Calculated properties

* Mo₅W₅Ge₆ (space group P1): SOGGA electronic DOS in a window of about ±0.4 eV centered on the Fermi energy 0.647 states/eV per atom
* ZrY₂CaAs₄ (space group P2/m), Ba atom occupying a Ca lattice site, 1 of 4 replaced: r²SCAN electronic DOS in a window of about ±0.4 eV centered on the Fermi energy 0.148 states/eV per atom
* HfPdZn4 (space group P6/mmm), neutral B interstitial, 36-atom cell: HSE06 electronic DOS in a window of about ±0.4 eV centered on the Fermi energy 0.244 states/eV per atom
* PdCo₄Hf₅ (space group P4/mmm): r²SCAN electronic DOS in a window of about ±0.4 eV centered on the Fermi energy 0.578 states/eV per atom, spin polarisation of the electronic states near the Fermi level 33.86 %, maximum site-projected spin moment 1.487 μB
* Ta₂CN (space group P6̄m2), O atom occupying a N lattice site (site 2 of 2), O doping level: 8.33%: r²SCAN+rVV10+SOC electronic DOS in a window of about ±0.4 eV centered on the Fermi energy 0.441 states/eV per atom
* Al₂Ag₃Sr (space group P6/mmm), Pd atom occupying an Ag lattice site, 1 of 18 replaced: r²SCAN electronic DOS in a window of about ±0.4 eV centered on the Fermi energy 0.428 states/eV per atom
* CuNiCo₁₀ (space group P3m1), Ru atom occupying a Co lattice site (site 2 of 10), Ru doping level: 10%: HSE03 electronic DOS in a window of about ±0.4 eV centered on the Fermi energy 0.393 states/eV per atom, spin polarisation of the electronic states near the Fermi level -22.51 %, total magnetization of the cell 18.83 μB, maximum site-projected spin moment 2.092 μB
* ZrAuCu4 (space group F-43m), neutral Cu-on-Au antisite, 24-atom cell: PBEsol electronic DOS in a window of about ±0.4 eV centered on the Fermi energy 0.453 states/eV per atom
* Ru₆Hf₂C (space group Fm3̄m), N atom occupying a C lattice site, 1 of 4 replaced: r²SCAN electronic DOS in a window of about ±0.4 eV centered on the Fermi energy 0.884 states/eV per atom
* Pt₂Rh₄Sc₂B (space group I4/mmm): SOGGA electronic DOS in a window of about ±0.4 eV centered on the Fermi energy 0.637 states/eV per atom
* Pd₃Ca₂Sb (space group P6₃/mmc): PBEsol electronic DOS in a window of about ±0.4 eV centered on the Fermi energy 0.479 states/eV per atom
* Ga₄ZnPt₃Y₂ (space group C222), Ni atom occupying a Pt lattice site (4-fold site), 1 of 9 replaced: HSE06 electronic DOS in a window of about ±0.4 eV centered on the Fermi energy 0.376 states/eV per atom
* Sc6MnGa5 (space group Immm), Lu substituting for Sc (next to 6 Ga, 2 Mn and 6 Sc), 1 in 12: r²SCAN electronic DOS in a window of about ±0.4 eV centered on the Fermi energy 0.369 states/eV per atom
* Fe₂La₂GeSi (space group P4mm), neutral Ge-on-Si antisite, 24-atom host supercell: HISS electronic DOS in a window of about ±0.4 eV centered on the Fermi energy 0.615 states/eV per atom
* Cd₃Ag₂Au₄ (space group C2/m): HISS electronic DOS in a window of about ±0.4 eV centered on the Fermi energy 0.230 states/eV per atom
* Cu₇Ag (space group P2/m), Li atom occupying a Cu lattice site (site 5 of 5), 1 of 28 replaced: BEEF-vdW electronic DOS in a window of about ±0.4 eV centered on the Fermi energy 0.282 states/eV per atom